Simulation summary

With LDA, we obtain for tetragonal YFeC (P4/nmm, no. 129) an electronic density of states near the Fermi level (within about 0.4 eV) of 0.819 states/eV per atom.